Computed values

At the OFR2 level, P₂OS₂ in C2/m, monoclinic (remark: doubtful: it includes the strain energy of another functional's geometry) shows an energy of formation of -0.41 eV/atom.

According to PET-OMat-S (machine-learned potential), Ti₂Au₂AlIn in P4̄m2, tetragonal has an energy of formation of -0.37 eV/atom.

At the PET-OMat-S (machine-learned potential) level, Cu₂GeS₃ in Cm, monoclinic (Cm configuration) shows an energy of formation of -0.26 eV/atom. Experimentally, Cu2GeS3 (Cc) has a formation enthalpy of -213.7 kJ/mol (298 K, EMF).

According to MS2, InAlPAs in I4₁md, tetragonal (remark: doubtful: it includes the strain energy of another functional's geometry) has an energy of formation of -0.15 eV/atom.

At the WC level, NiRu₇ in Fm3̄m, cubic (remark: doubtful: it includes the strain energy of another functional's geometry) shows an energy of formation of 0.15 eV/atom.

According to r²SCAN, FePt₃B₄ in Pmm2, orthorhombic (remark: doubtful: it includes the strain energy of another functional's geometry) has an energy of formation of 0.07 eV/atom.

According to PET-OMat-S (machine-learned potential), CoPd7 in I4/mmm has an energy of formation of 0.00 eV/atom.

According to optB88-vdW, In₆N₄PAs in P3m1, trigonal has an energy of formation of -0.03 eV/atom.

At the rVV10 level, C₂₄H₁₄N₂O₂S₂ in P2₁/c, monoclinic shows an energy of formation of -0.12 eV/atom.

According to GGA-PBEsol, CuCo₃Au₃In₃ in P3m1, trigonal has an energy of formation of 0.09 eV/atom.

At the GGA-PBEsol level, Mn₅Ga₂Si in I4/mmm, tetragonal (remark: doubtful: the cells may be in different spin or electronic states, so their differences needn't come from the stated change) shows an energy of formation of -0.20 eV/atom.

According to r²SCAN, Cr₂Pd₃Pt₅ in Pm, monoclinic (ferromagnetic) has an energy of formation of -0.19 eV/atom.

According to RPA@r²SCAN, PbSe₂ in Fm3̄m, cubic has an energy of formation of 0.14 eV/atom.

At the HSE level, Mn₆C₂O in P4₂/mnm, tetragonal (remark: doubtful: the cell isn't fully relaxed) shows an energy of formation of -0.04 eV/atom.

At the vdW-DF3-opt2 level, HfTaZr in P3m1, trigonal (remark: doubtful: it includes the strain energy of another functional's geometry) shows an energy of formation of 0.12 eV/atom.

According to GGA-PBEsol, Ti₂WCr₃ in P4/mmm, tetragonal has an energy of formation of 0.03 eV/atom.